DFT results

r2SCAN with half a core hole predicts that an O atom (neighbours Zn at 1.95 Å (which has 4 O), In at 2.11 Å (5 O), In at 2.18 Å (5 O), Zn at 2.21 Å (5 O); 2.82 Å from the defect) at an O vacancy (charge +2; the missing O was bonded to 1 In and 3 Zn; nearest metals Zn at 2.4 Å, Zn at 2.4 Å, Zn at 2.4 Å, In at 2.6 Å and Zn at 3.1 Å) in amorphous 1:1:4 indium-gallium-zinc oxide (1 eV line broadening, absolute energy scale set by the measured peak of ZnO) (remark: not checked against measurements; a learned potential made the glass; includes a lasting rearrangement of the glass) has a peak cross-section of the O K-edge absorption (1st of 4 peaks) of 0.86 Mb, a peak cross-section of the O K-edge absorption (2nd of 4 peaks) of 1.14 Mb, a peak cross-section of the O K-edge absorption (3rd of 4 peaks) of 0.44 Mb and a peak cross-section of the O K-edge absorption (4th of 4 peaks) of 0.50 Mb. optB88-vdW//rev-vdW-DF2 gives the reaction MoO(PhMe)* → MoO* + PhMe* on Mo(110) (remark: this method puts whole depositions too far uphill) a reaction energy (each species adsorbed separately) of 0.24 eV. RPBE//rev-vdW-DF2 predicts that the reaction COOH* → CO* + OH* on Si-terminated NbSi2(10-12) (remark: the surface itself rearranges) has an activation barrier from the adsorbed reactant of 0.95 eV. r2SCAN+rVV10 predicts that RuAl (110) surface, bare before adsorption, with 16.0 × 10¹⁴ F atoms/cm² adsorbed (1.00 nm² surface cell) (remark: a rebuilt layer, which a real surface needn't reach; r2SCAN+rVV10's magnetism here may be an artefact) has a mean Bader charge before the modification (surface Ru bonded to 1 F of the added atoms) of -1.83 e, a mean Bader charge after the modification (surface Ru bonded to 1 F of the added atoms) of 0.17 e, a mean length of the intact back bonds to Al before the modification (surface Ru bonded to 1 F of the added atoms) of 2.576 Å and a mean length of the intact back bonds to Al after the modification (surface Ru bonded to 1 F of the added atoms) of 2.906 Å. ωB97M-V//ωB97X-D3(BJ) predicts that bond scission in a free Si(NH₂)₂ molecule to form Si(NH₂) and NH₂ (remark: not checked against measurements) has a bond dissociation energy at 0 K of 4.34 eV. r2SCAN+rVV10 gives perovskite LaGaO3 (stress-free, space group Pnma) (remark: not checked against measurements) a mean bond length of La of 2.592 Å, a shortest bond of La of 2.406 Å, an effective coordination number of La of 8.6, a largest displacement of La from its ideal site of 0.11 Å, a mean bond length of Ga of 1.977 Å and a shortest bond of Ga of 1.975 Å. LC-ωPBE-D3(BJ)/SMD//B3LYP-D4 with no outer waters predicts that the aqueous conversion of [In(C4H4NO2)(H2O)5]²⁺ (octahedral, singlet, ligand bound by 1 amide N) to [In(C4H4NO2)(H2O)6]²⁺ (pentagonal bipyramidal, singlet, ligand bound by 1 amide N) (balanced by liquid water; ligand, in any protonation state: succinimidate) (remark: not checked against measurements) has a standard Gibbs energy change at 25 °C of 30.5 kJ/mol. HSE06 on r2SCAN geometries gives an In atom (bonded to 5 O; to 6 O without the defect; 2.59 Å from the defect) at an O vacancy (charge +2; the missing O was bonded to 4 In; nearest metals In at 1.9 Å, In at 2.3 Å, In at 2.6 Å, In at 2.8 Å and In at 3.0 Å) in amorphous In2O3 (remark: such values missed their lab check, which had only other elements; a learned potential made the glass) a quadrupole coupling C_Q of ¹¹⁵In of -169 MHz. HSE06 on r2SCAN geometries gives an In atom (neighbours O at 2.08, 2.10, 2.14, 2.17 and 2.20 Å; nearest metal Ga at 3.04 Å; 5.9 Å from the defect) at an O vacancy holding one H (charge 0; as H on metal; the missing O was bonded to 1 In, 1 Ga and 1 Zn; nearest metals Ga at 1.8 Å, In at 2.0 Å, Zn at 2.5 Å, Zn at 2.8 Å and Ga at 3.6 Å) in a-InGaZnO₄ (remark: a learned potential made the glass; it may ionize in a larger cell; this form is never the stable one in HSE06) a net s spin on the atom (in its PAW sphere) of 0.003 electrons, a net p spin on the atom (in its PAW sphere) of 0.001 electrons and a net d spin on the atom (in its PAW sphere) of 0.000 electrons. scalar-relativistic r2SCAN predicts that a free pair of neutral magnesium and bromine atoms (lowest-lying state found, measured from the free-atom dissociation limit) (remark: not checked against measurements) has an interaction energy (1.2 Å apart) of 35.76 eV, an interaction energy (1.3 Å apart) of 24.23 eV, an interaction energy (1.4 Å apart) of 15.79 eV, an interaction energy (1.5 Å apart) of 9.647 eV, an interaction energy (1.6 Å apart) of 5.267 eV and an interaction energy (1.8 Å apart) of 0.124 eV. BEEF-vdW on rev-vdW-DF2 geometries predicts that an ordered monolayer of the carboxylic acid C7H5F9O2 (R-COOH → RCOO* + ½ H2, R = 1H,1H,2H,2H-perfluorohexyl) on bare (111)-oriented copper surface (remark: not checked against measurements; a small difference, which magnifies errors) has a reaction energy per added molecule (on going from 2.60 to 3.04 per nm², negative if favourable) of -1.6 eV and a reaction energy per added molecule (on going from 3.04 to 3.64 per nm², negative if favourable) of -1.1 eV. optB86b-vdW on r2SCAN geometries gives Co diffusing by the vacancy mechanism in tetragonal Mo₂N [I4₁/amd] (Mo-site substitutional–vacancy pair, vacancy also on the Mo site) (remark: the same calculation in r2SCAN missed its lab check; the host's order may not be its lowest; the perfect host can distort, which makes this less sure; may not be converged with the cell's size; a lower path may be missing) an activation energy of diffusion at a fixed vacancy concentration of 2.43 eV. ωB97M-V/SMD//B3LYP-D4 gives the aqueous reaction H2SO4 + Si(OH)3(OB(OH)2) → S(O)2(OH)(OB(OH)2) + Si(OH)4 (undissociated molecules at 1 mol/L in pure water, no explicit solvent) (remark: checked against only a few measurements) a Gibbs energy of reaction at 25 °C of 13.3 kJ/mol and an electronic energy of reaction of 13.8 kJ/mol. r2SCAN on HSE06 geometries predicts that the Al vacancy in w-AlN (charge -1, spin 1, about Cs symmetry, nucleus: N with 3 Al at 1.79 to 1.82 Å, 3.37 Å from the atom with the most spin, mean of 2 alike) (remark: the sign means little, as η is near 1) has a quadrupole coupling eQVzz/h of ¹⁴N of -0.52 MHz. r2SCAN gives indium-doped zinc blende Al₀.₈₃Sc₀.₁₇N, 8.33 at.% on the cation sublattice (unstressed, disorder represented by a single Al₃₆Sc₈In₄N₄₈ quasirandom cell) (remark: not checked against measurements) an energy relative to the wurtzite phase of 63.3 meV per formula unit. transition-state theory on r2SCAN+rVV10 predicts that the reaction Ru(tmm)(CO)3 → Ru(tmm)(CO)2* + CO (Ru(tmm)(CO)3 = tricarbonyl(trimethylenemethane)ruthenium) at a full inhibitor layer of HCOOH (bound by HCOOH + OH* → CHO2* + H2O; 1.4 per nm²) on methyl-terminated amorphous SiO₂ with residual OH (2.8 Si-CH₃ and 1.4 OH per nm²), a model of SiOCH (surface cell area 1.45 nm², p = 10 Pa) (remark: not checked against measurements; one patch of a glass that a learned potential made; the slab may have a lower form; with estimated vibrations) has a Arrhenius activation energy of desorption of the gaseous product (250 °C) of 0.19 eV, a log10 of the prefactor of desorption of the gaseous product in s⁻¹ (250 °C) of 14.0 and a log10 of the rate constant of desorption of the gaseous product in s⁻¹ (250 °C) of 12.2. rev-vdW-DF2 gives the dissociation of adsorbed Al(N(CH₃)₂)2(Cp) into adsorbed Al(N(CH₃)₂)2 and adsorbed Cp on Al/Sc-terminated Al₃Sc(111) (remark: this method missed its lab check) an activation barrier from the adsorbed reactant of 0.26 eV and an energy of the transition state relative to the gas-phase reactant of -1.90 eV. HSE06 on r2SCAN geometries predicts that an In atom (bonded to 6 O; 3.03 Å from the defect) at interstitial H (charge -1; as H on metal; nearest metals Zn at 1.6 Å, Ga at 1.8 Å, In at 3.0 Å, Zn at 3.5 Å and In at 3.5 Å) in amorphous In-Ga-Zn oxide (In:Ga:Zn = 2:1:2) (remark: such values missed their lab check, which had only other elements; a learned potential made the glass; usually not the lowest form at this charge; includes a lasting rearrangement of the glass) has a quadrupole coupling C_Q of ¹¹⁵In of -173 MHz. r2SCAN with semicore states predicts that a Zn atom (bonded to 4 O at 1.92 to 2.05 Å) in amorphous 4:2:3 indium-gallium-zinc oxide (quenched structure 4, no defects) (remark: such values missed their lab check; a learned potential made the glass) has a quadrupole coupling C_Q of ⁶⁷Zn of 26.8 MHz. r2SCAN+rVV10 predicts that the reaction Si2H6(g) → SiH3* + SiH3* (dissociative adsorption; SiH3 goes to the C atom and SiH3 to the Si atom) at an atom of a step's edge and a top atom bonded to it (bare Si and bare C) on H-precovered 4H-SiC(000-1) surface with bilayer steps, bare only where the reaction needs open sites (2.62 nm² surface cell) (remark: this method missed its lab check on barriers) has an activation barrier (from the adsorbed state) of 0.04 eV, a transition-state energy (relative to the separated reactants) of -0.55 eV and an overall barrier (largest rise from any state to a later one) of 0.04 eV. LAK predicts that YPt2Si [Pnma] (r2SCAN structure, axes c < b < a) has a ballistic conductance per area (across the (001) plane) of 0.351 ×10¹⁵ S/m², a ballistic conductance per area (across the (100) plane) of 0.247 ×10¹⁵ S/m², a ballistic conductance per area (across the (010) plane) of 0.368 ×10¹⁵ S/m², a ballistic conductance per area (across the (110) plane) of 0.303 ×10¹⁵ S/m², a ballistic conductance per area (across the (101) plane) of 0.312 ×10¹⁵ S/m² and a ballistic conductance per area (across the (011) plane) of 0.335 ×10¹⁵ S/m². r2SCAN gives a Sn-on-Ga substitution in beta-Ga₂O₃ (at the 4i position with 6 O nearest neighbours at 2.00 Å on average) a Bader charge of the Sn atom (defect charge +1) of 2.60 e. CCSD(T)//ωB97X-D3(BJ) predicts that the gas-phase addition of H₂O to MoOF₄ to form Mo(OH)₂F₄ (remark: not checked against measurements; its basis overbinds saddles with such heavy atoms, so the barrier is probably too low) has an activation enthalpy at 298 K (from separated reactants, singlet path) of 117.1 kJ/mol. rev-vdW-DF2 predicts that the decomposition of adsorbed cyclo[CH₂CH₂CHCHCH] to adsorbed cyclopentadiene and adsorbed H on Rh(211) (remark: not checked against measurements) has a reaction energy (each species adsorbed separately) of -0.46 eV. HSE06 ΔSCF on r2SCAN+rVV10 geometries gives a surface Si atom (bonded to H and 3 Si; 0.9 Å below the adsorbate-free surface's top heavy atom) beside reacted Cl2 (split into 2 × Cl (on Si)) on Si(111):H with a single H on every topmost Si atom (at a coverage of 0.87/nm²) (remark: other products may be lower) a core-level Si 2p3/2 binding energy (from the vacuum level of the adsorbate-free surface, calibrated to one measured line) of 104.13 eV and a core-level Si 2p3/2 binding-energy shift (relative to the substrate's own line) of 0.07 eV. PBE0-D3(BJ)//ωB97X-D3(BJ) predicts that gaseous BiBr (name: bismuth monobromide) (remark: not checked against measurements) has a vertical ionization energy of 8.07 eV, an adiabatic ionization energy of 8.05 eV, a vertical electron affinity of 1.49 eV, an adiabatic electron affinity of 1.70 eV and an anion vertical detachment energy of 1.71 eV. r2SCAN-D4//ωB97X-D3(BJ) predicts that the gas-phase dissociation ZnCpMe → ZnMe + Cp (remark: not checked against measurements) has a bond dissociation energy at 0 K of 2.93 eV. PBE0-D3(BJ) on r2SCAN+rVV10 geometries gives the reaction Si-C + NH3 → Si-NH2 + H-C of one molecule with one Si-C bond in amorphous silicon oxycarbide with 9% C and no H (modelled as Si42C10O64) (at one 1.94 Å bond picked for a low transition state, with the attacked Si bonded to 3 O and 1 C, and the leaving C to 4 Si at angles of 106°, 110° and 114° to the bond) (remark: the same calculation in r2SCAN+rVV10 missed its lab check on reaction energies; the glass is a bond-switching model) a reaction energy (from the free gas and the empty glass, negative if favourable) of -0.77 eV. optB88-vdW//r2SCAN+rVV10 predicts that the reaction O-H* + Hf(MeCp)2Me(OMe) → O-Hf(MeCp)2Me* + MeOH (Hf(MeCp)2Me(OMe) = methoxo(methyl)bis(methylcyclopentadienyl)hafnium) on β-Si3N4(0001) with 6.0 OH and 6.0 NH per nm² (1.50 nm² cell) (remark: not checked against measurements; the slab has a lower form) has a reaction energy (from the separated reactants to the adsorbed products) of -0.79 eV, a reaction energy (from the separated reactants to the separated products) of -0.59 eV, a reaction energy (from the separated reactants to the separated products, with the surface annealed) of -0.69 eV and a desorption energy of the gaseous product of 0.20 eV. optB88-vdW//rev-vdW-DF2 predicts that the reaction [CH3][N]1[Si]2[N]([CH3])[C]12[CH3]* → cyclo[C(CH3)N(CH3)SiN(CH3)]* on Ru(10-11) (remark: the same calculation in rev-vdW-DF2 missed its lab check; a bond is so stretched that an adsorbate may be little more than its pieces; the barrier may be far too high, as the path may not begin at the reactant's lowest pose; further bonds break past the saddle) has an activation barrier from the adsorbed reactant of 0.58 eV. r2SCAN+rVV10 gives SiF₂ adsorbate on a bare m-HfO₂(-111) slab (intact molecule, surface coverage 0.76 nm^-2) (remark: a bond of the surface opens) a shortest bond from adsorbate F to surface Hf of 2.40 Å, a shortest bond from adsorbate Si to surface O of 1.60 Å and a largest change in Si-F bond length on adsorption of 0.039 Å. HSE06 predicts that Al_Se point defect in suspended monolayer 2H-WSe₂ (remark: a lower bound, as the guest's own compounds aren't counted; not checked against measurements) has a formation energy when neutral (W-rich, with Al from fcc Al) of 2.81 eV and a formation energy when neutral (Se-rich, with Al from fcc Al) of 3.78 eV.